Computed values

compound & case & functional & remark & quadrupole coupling eQVzz/h of ⁶³Cu [MHz] \\
\hline
alpha-quartz silicon(IV) oxide & Cu$_{\mathrm{Si}}$, charge +1, spin 2, about C2 symmetry, nucleus: Cu with 4 O at 1.74 to 1.99 Å, part of the defect and with the most spin & DD-PBE0 on HSE06 geometries & not checked against measurements; a lower, rearranged state exists & -105 \\